First-principles data

Ru2Al3 (I4/mmm, No. 139), free-standing 1.09 nm thick (110) film, 5-layer slab
functional: PBEsol + non-self-consistent spin-orbit coupling on rescaled r2SCAN geometries
density of states at the Fermi level: 0.467 states/(eV atom)

CoSi2 (Fm-3m, No. 225), randomly placed Zn atoms on Co sites, concentration 17% on the cobalt sublattice, 5.8 per 100 sites overall
functional: r2SCAN on PBEsol geometries
density of states at the Fermi level: 0.18 states/(eV atom)